Calculated properties

With vdW-DF2, we obtain for BuSH adsorbed on bare Ir(111) (associative (non-dissociative) adsorption at 0.98 nm⁻²) a shortest bond from adsorbate S to surface Ir of 2.43 Å.